WSi₂ (P4/mmm) by RPBE → DOS near EF (about ±0.2 eV) 0.582 states/eV per atom
TaVCo6 (P-6m2) by AM05 → DOS near EF (about ±0.2 eV) 0.961 states/eV per atom
Au₄Ag (R-3m) by r2SCAN → DOS near EF (about ±0.2 eV) 0.267 states/eV per atom
ordered Ge₀.₅Sn₀.₅MoTe₃ (R3) by PBE+D2 → DOS near EF (about ±0.2 eV) 0.434 states/eV per atom, near-EF spin polarization 73.28 %, maximum spin magnetic moment on a single atom 1.777 Bohr magnetons
RuNi (R-3m), (0001) plane strained biaxially by +3%, remaining dimensions unchanged by LAK → DOS near EF (about ±0.2 eV) 1.266 states/eV per atom, Fermi velocity averaged over the Fermi surface 3.967 10⁵ m/s, E_strain 39.34 meV/atom, average in-plane stress (σxx + σyy)/2 (tensile > 0) 14.70 GPa
ordered NiGe₀.₅Si₀.₅ (P2₁/m), under biaxial strain of +2.4% in the (001) plane by PBE → DOS near EF (about ±0.2 eV) 0.265 states/eV per atom
CrSi2-type TaGe₂ by PBEsol → DOS near EF (about ±0.2 eV) 0.384 states/eV per atom
Ta₄N₅ (I4/m), under biaxial strain of +1% in the (110) plane by PBE → DOS near EF (about ±0.2 eV) 0.171 states/eV per atom
D022 ZrAl₃ by PBEsol → DOS near EF (about ±0.2 eV) 0.342 states/eV per atom, Fermi velocity averaged over the Fermi surface 5.932 10⁵ m/s
BaZnGeSb₂ (P-6m2) by TPSS → DOS near EF (about ±0.2 eV) 0.157 states/eV per atom
CoNiSi₂ (P2₁), +3% [001] uniaxial strain, lateral dimensions fixed by LDA → DOS near EF (about ±0.2 eV) 0.424 states/eV per atom
HfTi₂N₃ (P-3m1), (11-20) plane strained biaxially by +1.6%, remaining dimensions unchanged by PBEsol → DOS near EF (about ±0.2 eV) 0.369 states/eV per atom, E_strain 10.43 meV/atom, average in-plane stress (σxx + σyy)/2 (tensile > 0) 10.25 GPa
InSn (P3m1) by r2SCAN → DOS near EF (about ±0.2 eV) 0.468 states/eV per atom, Fermi velocity averaged over the Fermi surface 10.13 10⁵ m/s
PtCu₅ (Cmmm), uniaxial [001] strain of -1% by LDA → DOS near EF (about ±0.2 eV) 0.310 states/eV per atom
MgRuP2 (R3m), at 2 GPa by PBE → DOS near EF (about ±0.2 eV) 0.851 states/eV per atom, Fermi velocity averaged over the Fermi surface 3.434 10⁵ m/s
IrRh₂Al (P4/mmm) by PBEsol (remark: doubtful) → DOS near EF (about ±0.2 eV) 0.962 states/eV per atom
Pb4GeSn3 (Cm) by r2SCAN → DOS near EF (about ±0.2 eV) 0.167 states/eV per atom
TiW (Pm-3m), uniaxial [111] strain of +1.2% by PBEsol → DOS near EF (about ±0.2 eV) 1.619 states/eV per atom, Fermi velocity averaged over the Fermi surface 4.581 10⁵ m/s, E_strain 1.161 meV/atom, σ (uniaxial, tension positive) 2.006 GPa
TaS₂, 2D form, both in-plane lattice constants changed by +4% by r2SCAN → DOS near EF (about ±0.2 eV) 0.640 states/eV per atom, average in-plane stress (tensile positive) 4.150 N/m
Fe₂PtPd₂Ni₃ (Pmm2) by r2SCAN → DOS near EF (about ±0.2 eV) 0.593 states/eV per atom, near-EF spin polarization -57.32 %, maximum spin magnetic moment on a single atom 3.417 Bohr magnetons
MnFeCo₃Ni₃ (R-3m), under biaxial strain of +0.8% in the (0001) plane by r2SCAN → DOS near EF (about ±0.2 eV) 0.662 states/eV per atom, near-EF spin polarization -58.43 %, maximum spin magnetic moment on a single atom 3.375 Bohr magnetons
MnS (P6₃/mmc), at p = 15 GPa by LDA → DOS near EF (about ±0.2 eV) 0.358 states/eV per atom, Fermi velocity averaged over the Fermi surface 2.734 10⁵ m/s, maximum spin magnetic moment on a single atom 2.767 Bohr magnetons [observed: MnS (α, Fm-3m) at ambient pressure: ordered moment = 5 μB (for Mn, low temperature, neutron diffraction)]
MgAuGa (P-62m), +2% biaxial strain in the (11-20) plane by MS2 → DOS near EF (about ±0.2 eV) 0.317 states/eV per atom
ordered Si₀.₅Ge₀.₂Sn₀.₃ (R3m), under biaxial strain of -1.5% in the (0001) plane by PBE (remark: doubtful) → DOS near EF (about ±0.2 eV) 0.167 states/eV per atom
NaSb₂ (Fd-3m), at the lattice parameters of NaBi₂ by MS2 (remark: doubtful) → DOS near EF (about ±0.2 eV) 0.382 states/eV per atom
NiCdGa4Bi4 (C222) by PBEsol → DOS near EF (about ±0.2 eV) 0.509 states/eV per atom
B2 MnNi (Pm-3m) by AM05 → DOS near EF (about ±0.2 eV) 0.766 states/eV per atom, Fermi velocity averaged over the Fermi surface 3.437 10⁵ m/s, near-EF spin polarization -64.73 %, maximum spin magnetic moment on a single atom 3.400 Bohr magnetons
ZrTi2N3 (Immm) by PBE → DOS near EF (about ±0.2 eV) 0.407 states/eV per atom
NbAg (P6₃/mmc) by LDA → DOS near EF (about ±0.2 eV) 1.125 states/eV per atom, Fermi velocity averaged over the Fermi surface 2.429 10⁵ m/s
MnPbO₃ (R-3c), at p = 2.5 GPa by PBEsol → DOS near EF (about ±0.2 eV) 0.276 states/eV per atom, near-EF spin polarization 86.43 %, maximum spin magnetic moment on a single atom 2.803 Bohr magnetons
fluorite-type CoSi2 (Fm-3m), +2% uniaxial strain along [111] by r2SCAN → DOS near EF (about ±0.2 eV) 0.338 states/eV per atom, Fermi velocity averaged over the Fermi surface 7.613 10⁵ m/s
SnZrTe₄, 2D form by PBEsol → DOS near EF (about ±0.2 eV) 0.356 states/eV per atom